According to HSE06 on r²SCAN+rVV10 geometries, a free-standing (001) film of 6 cation layers cut from polar orthorhombic (Pca21) HfO2 (polar axis c, with 4 H2O taken up on each face and 1 × (H⁺ taken off on the positive face and H⁺ added on the negative face) per 26 Å² cell) (remark: not checked against measurements; some molecules are loosely bound and turn easily; sensitive to the arrangement of H; the k-mesh can miss a band edge) has an electron affinity (from the bulk band edge, polarization's positive face) of 1.26 eV and an electron affinity (from the bulk band edge, polarization's negative face) of 1.20 eV.

According to HSE06 on r²SCAN+rVV10 geometries, a free-standing (111) film of 2 cation layers cut from monoclinic (P21/c) Hf0.5Zr0.5O2 (Hf and Zr in alternate planes, with 4 H2O taken up on each face per 49 Å² cell) (remark: not checked against measurements; sensitive to the arrangement of H; the k-mesh can miss a band edge) has an electron affinity (from the bulk band edge, face with the higher vacuum level) of 1.88 eV and an electron affinity (from the bulk band edge, face with the lower vacuum level) of 1.72 eV.

At the r²SCAN+rVV10 level, an unsupported (111) nanosheet comprising 5 cationic layers of orthorhombic Pca21-ZrO$_2$ (c-axis polarization, 5 H$_2$O added to each side of the slab, in-plane cell area 46 Å²) (remark: not checked against measurements; some molecules are loosely bound and turn easily; sensitive to the arrangement of H; the k-mesh can miss a band edge) shows an electron affinity (from the bulk band edge, polarization's positive face) of 1.04 eV and an electron affinity (from the bulk band edge, polarization's negative face) of 3.11 eV.

According to r²SCAN+rVV10, a free-standing wurtzite (P6_3mc) ZnO(10$\bar{1}$0) slab with 6 cation layers (2×1 cell, with 2 × (O replaced by 2 F) on each face per 34 Å² cell) (remark: not checked against measurements; the k-mesh can miss a band edge) has an electron affinity (from the bulk band edge, mean of both faces) of 6.77 eV.

At the HSE06 on r²SCAN+rVV10 geometries level, a suspended 6-cation-layer-thick TiO$_2$ membrane cut parallel to the (112) plane of anatase (I41/amd) (clean slab) (remark: not checked against measurements; the k-mesh can miss a band edge) shows an electron affinity (from the bulk band edge, mean of both faces) of 5.26 eV.

According to r²SCAN+rVV10, a free-standing (10-10) film of 6 cation layers cut from wurtzite (P63mc) GaN (2×1 cell, with 2 NH3 taken up on each face per 33 Å² cell) (remark: not checked against measurements; sensitive to the arrangement of H; the k-mesh can miss a band edge) has an electron affinity (from the bulk band edge, mean of both faces) of 3.05 eV.

According to r²SCAN+rVV10, a β-Ga$_2$O$_3$(001) slab in vacuum (6 cation layers, bulk space group C2/m) (2×1 slab with NH$_3$ adsorbed on both sides, 1 per 37 Å² on each, indexed to a 12.2 × 3.0 × 5.8 Å cell) (remark: not checked against measurements; sensitive to the arrangement of H; the k-mesh can miss a band edge) has an electron affinity (from the bulk band edge, mean of both faces) of 3.76 eV.

At the HSE06 on r²SCAN+rVV10 geometries level, an isolated Al$_2$O$_3$(001) slab of 7 cation layers built from the θ phase (C2/m) (hkl relative to a 11.8 Å × 2.9 Å × 5.6 Å cell, unpassivated) (remark: not checked against measurements; the k-mesh can miss a band edge) shows an electron affinity (from the bulk band edge, face with the higher vacuum level) of 4.41 eV and an electron affinity (from the bulk band edge, face with the lower vacuum level) of 2.60 eV.

According to one-shot HSE06 on r²SCAN+rVV10 orbitals and geometries, a free-standing wurtzite (P6_3mc) AlN(10$\bar{1}$0) slab with 6 cation layers (adsorbate-free (3 × 2) surface unit cell) (remark: not checked against measurements; the k-mesh can miss a band edge) has an electron affinity (from the bulk band edge, mean of both faces) of 1.23 eV.

At the one-shot HSE06 on r²SCAN+rVV10 orbitals and geometries level, a freestanding rutile-type GeO$_2$ (P42/mnm) nanosheet with (101) faces and a thickness of 7 cation layers (clean slab) (remark: not checked against measurements; the k-mesh can miss a band edge) shows an electron affinity (from the bulk band edge, mean of both faces) of 4.96 eV.

At the one-shot HSE06 on r²SCAN+rVV10 orbitals and geometries level, a free-standing (100) film of 6 cation layers cut from rutile (P42/mnm) SnO2 (2×1 cell, with 2 NH3 taken up on each face per 30 Å² cell) (remark: not checked against measurements; sensitive to the arrangement of H; a one-shot gap may be too wide; the k-mesh can miss a band edge) shows an electron affinity (from the bulk band edge, mean of both faces) of 2.86 eV.

According to one-shot HSE06 on r²SCAN+rVV10 orbitals and geometries, a free-standing (110) film of 8 cation layers cut from cubic (fluorite, Fm-3m) CeO2 (with 2 × (O replaced by NH) on each face per 42 Å² cell) (remark: not checked against measurements; sensitive to the arrangement of H; one-shot gaps come out too wide in this compound; the k-mesh can miss a band edge) has an electron affinity (mean of both faces) of 1.58 eV and a theoretical band gap (counting any surface states) of 3.21 eV.